ZnGaAsS [R3m], temperature: 300, grain: 20 | r2SCAN meta-GGA | lattice thermal conductivity in its best direction at 300 K by the Boltzmann equation in r2SCAN 19.85 W/(m K) | mean lattice thermal conductivity with one isotope of each element at 300 K by the Boltzmann equation in r2SCAN 20.27 W/(m K) | share of the heat-carrying phonons' scattering that is by four-phonon collisions at 300 K by the Boltzmann equation in r2SCAN 9.6 % | free path beyond which half of the heat is carried at 300 K by the Boltzmann equation in r2SCAN 179.6 nm | lattice thermal conductivity along a at 300 K by the Boltzmann equation in r2SCAN 19.85 W/(m K) | lattice thermal conductivity along b at 300 K by the Boltzmann equation in r2SCAN 19.85 W/(m K)
PtGa4 intermetallic [Im-3m], (211) face | r2SCAN meta-GGA (remark: perhaps lowered by a distortion) | surface energy 0.10 J/m²
Ta10Ga5GeC2 [Amm2], (111) face | r2SCAN meta-GGA | surface energy 2.50 J/m²
strontium telluride SrTe2 [P6_3/mmc] | HSE06+D3 | magnetic moment 0.00 μB per atom
MgNi intermetallic [P4/mmm] | r2SCAN meta-GGA | volume 13.7 Å³ per atom
GaSiAsSe [P6_3mc] | r2SCAN+rVV10 | shear modulus 23 GPa | Young's modulus 56 GPa
Lu4Cu3ZnSn4 [P-43m] | r2SCAN meta-GGA | formation energy -0.57 eV per atom
Cs2W6Br3Cl11 [P31c] | HSE06 hybrid DFT | computed least direct gap 4.31 eV | computed band gap with spin-orbit coupling 4.03 eV
scandium telluride ScTe [P4/nmm] | DFT-LDA | repulsion by spin fluctuations μₛ 0.18
Ag3Sn intermetallic [I4/mmm] | r2SCAN+rVV10 | magnetic moment 0.00 μB per atom
Ga4Hf3Ge2O16 [C2/m] | HSE06 hybrid DFT | computed band gap 4.46 eV
Si6O9N2 [R-3c] | r2SCAN+rVV10 | density 2.60 g/cm³ | energy above competing phases 9 meV/atom | cohesive energy 6.47 eV/atom
Ag2BeSiO4 [I-4], temperature: 300 | Boltzmann equation in the hybrid HSE06 | mean lattice thermal conductivity in HSE06 at 300 K 3.26 W/(m K) | lattice thermal conductivity in its worst direction at 300 K by the Boltzmann equation in HSE06 2.90 W/(m K) | ratio of the best direction's lattice thermal conductivity to the worst's at 300 K by the Boltzmann equation in HSE06 1.18 | mean width of the phonons, as a share of their frequency, in HSE06 at 300 K 3.5 % | share of the lattice thermal conductivity that is tunnelling between modes at 300 K by the Boltzmann equation in HSE06 11.00 %
β-CuAlO2, (110) face | r2SCAN meta-GGA | surface energy 1.14 J/m²
rhombohedral Sb2Te3 [R-3m] | r2SCAN+D4 | formation energy -0.13 eV per atom; vs measured: formation enthalpy -56.5 kJ/mol (rhombohedral, 298 K)
Hf2GeN4 [Fd-3m], (311) surface | r2SCAN meta-GGA | surface energy 1.76 J/m²